Mn2Li4P2S (P4/nmm, #129) was studied in r2SCAN, where its net magnetic moment μ equals 0.00 μB per atom.
Within r2SCAN+rVV10, cubic antiperovskite BiSr3N is found to have a density of 5.74 g cm⁻³, a decomposition energy (negative if stable) of -177 meV per atom and an energy of cohesion of 3.75 eV/atom.